Computed values

- (100)-oriented Bi3Pd2Sr2 surface (C2/m), thickness t = 15.9 Å: v2-sregTM near-Fermi-level density of states (DOS, window half-width ≈ 0.2 eV) 0.364 states/eV per atom